Compound; Symmetry; Functional; Remark; Ratio of bulk modulus to shear modulus; P-wave velocity V_P [km/s]; Speed of sound (transverse waves) [km/s]; Debye-averaged speed of sound [km/s]; Debye characteristic temperature [K]; Minimum lattice thermal conductivity κ_min [W m⁻¹ K⁻¹]
trigonal Al2SrSi2; P-3m1, No. 164; r2SCAN; metallic, and in good metals electrons carry most of the heat; 1.42; 6.52; 3.93; 4.35; 457; 1.0
tetragonal Hg2Mg; I4/mmm, No. 139; r2SCAN; metallic, and in good metals electrons carry most of the heat; 4.29; 2.47; 1.04; 1.18; 126; 0.33
RhPdSn4; P4/mmm; r2SCAN; metallic, and in good metals electrons carry most of the heat; 3.07; 4.06; 1.94; 2.18; 232; 0.56
cubic InCu4Sc; F-43m, No. 216; r2SCAN; metallic, and in good metals electrons carry most of the heat; 1.89; 5.23; 2.92; 3.25; 397; 1.0
tetragonal Al15AuCu4La5; I4mm, No. 107; r2SCAN; metallic, and in good metals electrons carry most of the heat; 1.53; 5.60; 3.31; 3.66; 403; 0.93
orthorhombic KSr4B3O9; Ama2, No. 40; r2SCAN; -; 1.91; 5.89; 3.27; 3.64; 456; 1.2
tetragonal Cu2CaAs2; P4/nmm, No. 129; r2SCAN; metallic, and in good metals electrons carry most of the heat; 2.52; 4.75; 2.42; 2.71; 310; 0.79
hexagonal In6SrBa; P-6m2, No. 187; r2SCAN; metallic, and in good metals electrons carry most of the heat; 4.43; 2.55; 1.06; 1.20; 114; 0.27
monoclinic Zn2IrLa2; C2/m, No. 12; r2SCAN; metallic, and in good metals electrons carry most of the heat; 3.01; 3.28; 1.57; 1.77; 183; 0.43
tetragonal CoMnTaTi; P4mm, No. 99; r2SCAN; metallic, and in good metals electrons carry most of the heat; 2.18; 5.62; 3.00; 3.35; 417; 1.1
orthorhombic NbAlBa4O8; Cmmm, No. 65; r2SCAN; -; 2.08; 5.41; 2.93; 3.27; 392; 1.0
orthorhombic AlPd2; Pnma, No. 62; r2SCAN; metallic, and in good metals electrons carry most of the heat; 3.06; 5.20; 2.48; 2.79; 342; 0.96